Within DFT-PBEsol, Sr2CaZr3O9 (space group P4/mmm, tetragonal) (pressure: 4.5 GPa) is found to have a volume of 13.7 Å³ per atom.
Co6PtNi (space group P-6m2, hexagonal) (uniaxial ε_[11-20] = +2%, ε_⊥ = 0) was studied in WC, where its net moment equals 1.38 μB per atom.
Within DFT (LDA), HfMoC2 (space group P4/mmm) (remark: doubtful: it includes the strain energy of another functional's geometry) is found to have an energy of formation of -0.45 eV per atom.
Within DFT-PBEsol, Cs2HgSe (space group P4/mmm) (P4/mmm order with 67% unlike pairs) is found to have a volume of 37.5 Å³ per atom.
Within DFT-PBE, Cu3Zn2 (space group R-3m) (+3% biaxial strain in the (0001) plane) is found to have a volume of 13.4 Å³ per atom.
CdAlGaS4 (space group I-4, tetragonal) (under biaxial strain of -3% in the (110) plane, other dimensions fixed) was studied in DFT-PBE, where its calculated smallest direct gap equals 2.493 eV.
Within DFT-PBEsol, CaAl2HfO6 (space group Pmma, orthorhombic) (Pmma chemical order, 67% hetero-pairs) is found to have a mean electron mass of 1.10 electron masses.
Ba2ZrNbO6 (space group P4/mmm) was studied in SevenNet-0 (machine-learned potential), where its elastic constant C44 equals 64.66 GPa.
Within r2SCAN+D3(BJ), KAuS5 (space group Ibam, orthorhombic) is found to have a calculated band gap of 1.99 eV.
Within r2SCAN+rVV10, NbPt2Te6 (space group C2/m, monoclinic) is found to have a calculated band gap of 0.00 eV.
BaPtSi3 (space group I4mm) was studied in DFT-r2SCAN, where its lowest optical phonon at the zone centre (negative if imaginary) equals 117.6 cm⁻¹.
Within vdW-DF-C09, ordered Cd0.5Zn0.5Se (space group P63mc, hexagonal) (biaxially strained by -3% in the (0001) plane) is found to have a mean electron mass of 0.08 electron masses.